DFT results

At the r²SCAN+rVV10 level, Cs₃Ga₂S₄ (space group No. 15) shows a mean Cs Bader volume of 38.8 Å^3, a mean Ga Bader volume of 15.0 Å^3 and a mean S Bader volume of 34.8 Å^3. At the DFT (r2SCAN) level, C15 LaMg₂ shows a mean La Bader volume of 31.8 Å^3 and a mean Mg Bader volume of 26.6 Å^3. At the DFT (r2SCAN) level, Sr3B2S6 (space group C2/m) shows a mean Sr Bader volume of 19.8 Å^3, a mean B Bader volume of 4.2 Å^3 and a mean S Bader volume of 32.3 Å^3. At the r²SCAN+rVV10 level, PdSe₂S₄Cl₂ (space group No. 2) shows a mean Pd Bader volume of 19.2 Å^3, a mean Se Bader volume of 21.7 Å^3, a mean S Bader volume of 24.6 Å^3 and a mean Cl Bader volume of 28.1 Å^3. At the r²SCAN+U+rVV10 level, KNaCo2Cl6 (space group C2/c) shows a mean K Bader volume of 21.0 Å^3, a mean Na Bader volume of 9.7 Å^3, a mean Co Bader volume of 13.1 Å^3 and a mean Cl Bader volume of 35.0 Å^3. According to DFT (r2SCAN), TiV₃C₂As₂ (space group No. 156) has a mean Ti Bader volume of 8.8 Å^3, a mean V Bader volume of 8.7 Å^3, a mean C Bader volume of 11.8 Å^3 and a mean As Bader volume of 19.1 Å^3. According to r²SCAN+rVV10, α-titanium nitride bromide (space group No. 59) has a mean Ti Bader volume of 7.9 Å^3, a mean N Bader volume of 13.5 Å^3 and a mean Br Bader volume of 33.3 Å^3. According to r²SCAN+rVV10, tungsten hexachloride (WCl₆) (space group No. 148) has a mean W Bader volume of 10.8 Å^3 and a mean Cl Bader volume of 27.5 Å^3. At the r²SCAN+rVV10 level, NaGa2PaI8 (space group P2/m) shows a mean Na Bader volume of 10.2 Å^3, a mean Ga Bader volume of 23.6 Å^3, a mean Pa Bader volume of 21.1 Å^3 and a mean I Bader volume of 50.5 Å^3. According to DFT (r2SCAN), LaRh₂SnGe (space group No. 129) has a mean La Bader volume of 21.3 Å^3, a mean Rh Bader volume of 20.9 Å^3, a mean Sn Bader volume of 20.3 Å^3 and a mean Ge Bader volume of 16.6 Å^3. According to DFT (r2SCAN), La₂Pt₉Zn (space group No. 65) has a mean La Bader volume of 20.0 Å^3, a mean Pt Bader volume of 18.9 Å^3 and a mean Zn Bader volume of 12.0 Å^3. According to DFT (r2SCAN), YZrMn₁₇ (space group No. 1) has a mean Y Bader volume of 16.1 Å^3, a mean Zr Bader volume of 17.2 Å^3 and a mean Mn Bader volume of 15.8 Å^3. According to r²SCAN+rVV10, CsHg₅Br₁₁ (space group No. 12) has a mean Cs Bader volume of 36.9 Å^3, a mean Hg Bader volume of 23.9 Å^3 and a mean Br Bader volume of 35.3 Å^3. According to DFT (r2SCAN), Hf₂Rh₅Sn (space group No. 55) has a mean Hf Bader volume of 12.1 Å^3, a mean Rh Bader volume of 17.3 Å^3 and a mean Sn Bader volume of 15.9 Å^3. According to DFT (r2SCAN), TaV₅W₆ (space group No. 71) has a mean Ta Bader volume of 14.4 Å^3, a mean V Bader volume of 10.2 Å^3 and a mean W Bader volume of 18.8 Å^3. At the DFT (r2SCAN) level, TiNb₅Ru₁₀B₄ (space group No. 83) shows a mean Ti Bader volume of 8.8 Å^3, a mean Nb Bader volume of 12.8 Å^3, a mean Ru Bader volume of 16.0 Å^3 and a mean B Bader volume of 7.3 Å^3. According to DFT (r2SCAN), Rh₅Ir (space group No. 12) has a mean Rh Bader volume of 13.5 Å^3 and a mean Ir Bader volume of 15.2 Å^3. At the DFT (r2SCAN) level, CoRu₂B₂ (space group No. 127) shows a mean Co Bader volume of 9.1 Å^3, a mean Ru Bader volume of 12.6 Å^3 and a mean B Bader volume of 6.9 Å^3. According to DFT (r2SCAN), Nb₄GeC₃ (space group No. 194) has a mean Nb Bader volume of 12.0 Å^3, a mean Ge Bader volume of 20.0 Å^3 and a mean C Bader volume of 11.5 Å^3. At the DFT (r2SCAN) level, Sc₂GaGe₂ (space group No. 127) shows a mean Sc Bader volume of 11.9 Å^3, a mean Ga Bader volume of 21.3 Å^3 and a mean Ge Bader volume of 23.6 Å^3. At the DFT (r2SCAN) level, Er3CuSnS7 (space group P63) shows a mean Er Bader volume of 15.1 Å^3, a mean Cu Bader volume of 13.4 Å^3, a mean Sn Bader volume of 16.0 Å^3 and a mean S Bader volume of 25.1 Å^3. At the r²SCAN+rVV10 level, Fr2SeBr4 (space group I4/mmm) shows a mean Fr Bader volume of 43.2 Å^3, a mean Se Bader volume of 28.5 Å^3 and a mean Br Bader volume of 39.5 Å^3. At the DFT (r2SCAN) level, NiRh₂Sn₄ (space group No. 166) shows a mean Ni Bader volume of 14.3 Å^3, a mean Rh Bader volume of 20.1 Å^3 and a mean Sn Bader volume of 20.5 Å^3. According to r²SCAN+rVV10, KNa2BiBr6 (space group R3) has a mean K Bader volume of 21.9 Å^3, a mean Na Bader volume of 9.6 Å^3, a mean Bi Bader volume of 22.4 Å^3 and a mean Br Bader volume of 42.9 Å^3.